Computed values

Compound; Case; Method; Remark; Result
bilayer of boron phosphide on WSSe (Se-W-S from the bottom) in AbA Bc stacking; stacking notation starts at the bottom, capitals mark anions, common in-plane lattice imposed on the layers; LDA; not checked against measurements; "interlayer spacing d (between the facing atomic planes) 3.188 Å; out-of-plane potential difference (top minus bottom, in vacuum) -509.3 mV; rigid-layer shear mode frequency 29.8 1/cm; layer-breathing mode (LBM) frequency for rigid layers 57.0 1/cm"
antiparallel bilayer of boron phosphide in Ab Ba stacking; stacking sequence read from the bottom up, capital letters denote anions; rev-vdW-DF2; not checked against measurements; "interlayer spacing d (between the facing atomic planes) 3.952 Å; layer-breathing mode (LBM) frequency for rigid layers 63.1 1/cm"